Within r²SCAN, Ti on the Sc sublattice at the Σ5 (210)[001] symmetric tilt GB of Cu3Au-type Al3Sc (solute on the most highly compressed Sc site, 1.12 nm² of boundary per solute atom) (remark: not checked against measurements) is found to have an impurity segregation energy with respect to a substitutional lattice site in bulk Al3Sc (negative if bound) of -0.05 eV.